Simulation summary

Compound, Space group, System, Method, Result
Co2NiAl3, Cmmm, -, PBEsol, bulk modulus 179 GPa
Fr2Se, Fm-3m, "(110) surface, 6.0 Å film", HSE06, average nearest-neighbor distance ⟨dNN⟩ 3.537 Å; separation of the film's two opposite outermost atomic planes 3.277 Å; separation of the closest pair of atoms 3.537 Å